When rock-salt LiF(100) grown on cubic Ge(110), coincidence cell 4 is calculated with r2SCAN+rVV10, the interface separation energy is 0.207 J/m^2, the minimum interfacial distance is 3.02 Å and the interface dipole barrier is -0.243 eV.
We ran r2SCAN+rVV10 on Fm-3m LiBr(100) on P42/mnm SnO2(100), fit 2 and found that its interface separation energy is 0.427 J/m^2, its minimum interfacial distance is 1.83 Å and its interface dipole barrier is -0.431 eV.